## PdAg7 (Fm-3m)
r²SCAN results
ρ_calc: 10.58 g cm⁻³
signed distance to the hull of all other phases (positive above): 0 meV atom⁻¹
cohesive energy (E_coh): 3.06 eV/atom
electronic DOS g(EF): 0.22 per eV per atom

## orthorhombic HgAgAsO₄ (Fdd2)
r²SCAN+rVV10, with independent particles results
extinction coefficient k of the film at 365 nm: 0.43
film n at 365 nm: 2.33

## BiInO2 (P63/mmc)
r²SCAN+rVV10 results
E_f: -1.4 eV/atom

## Nb2O5 (C2)
DD-RSH-CAM with spin-orbit coupling results
theoretical band gap: 3.9 eV
experimental value: Nb2O5 (U3O8 type): band gap 3.3 eV

## La9Co2Sn3 (P-3m1)
r²SCAN, with independent particles results
extinction coefficient k of the film at 193 nm: 2.12
film n at 193 nm: 0.53

## YCo (Pm-3m)
r²SCAN results
theoretical band gap: 0.0 eV

## rhombohedral W₃Ta₄Ti (R3m)
r²SCAN results
magnetic moment: 0.0 μB/atom

## zircon-type YAsO₄ (I4₁/amd), start: r²SCAN
G0W0 from r²SCAN results
minimum direct band gap Eg (G0W0 on r2SCAN): 7.27 eV
r2SCAN-based G0W0 direct–fundamental gap difference: 0.00 eV

## GaVO4 (P2/c)
r²SCAN results
ρ_calc: 5.31 g cm⁻³
signed distance to the hull of all other phases (positive above): 40 meV atom⁻¹
cohesive energy (E_coh): 5.44 eV/atom

## tetragonal TaRuSr₂O₆ (P4/mmm)
r²SCAN, with independent particles results
extinction coefficient k of the film at 365 nm: 0.59
film n at 365 nm: 2.37

## hexagonal TaLaSi₃ (P6₃/mmc), temperature: 1600
PET-MAD, by classical dynamics results
mean linear thermal expansion coefficient from 300 to 1600 K by molecular dynamics with a universal interatomic potential: 10.5 10⁻⁶/K

## rock-salt BaO (Fm3̄m)
r²SCAN results
E_f: -2.8 eV/atom
experimental value: formation enthalpy -553.5 kJ/mol (NaCl type, 298 K)

## monoclinic BaLiB₃S₆ (101̄) surface (Cc)
r²SCAN+rVV10 results
surface energy σ: 0.5 J/m²

## tetragonal In₃ScS₆ (I4₁/amd)
r²SCAN+rVV10 results
cell volume per atom: 23 Å³ per atom

## alpha-Rh₂O₃
HSE results
E_f: -0.9 eV/atom
experimental value: Rh2O3 (phase not stated): formation enthalpy -383 kJ/mol (298 K)

## tetragonal Al₅AgSe₈ (P4̄2m)
Boltzmann equation in the hybrid HSE06 results
κC/(κP + κC) at room temperature (phonon BTE, HSE06): 5.58 %
lattice thermal conductivity anisotropy ratio κ_max/κ_min at room temperature (BTE, HSE06): 3.10
phonon thermal conductivity κph at room temperature in the direction of poorest heat conduction, calculated with HSE06: 1.19 W/m·K
mean relative phonon linewidth at room temperature (BTE, HSE06): 1.73 %
mean phonon thermal conductivity at room temperature from Boltzmann transport with the HSE06 hybrid functional: 2.85 W/m·K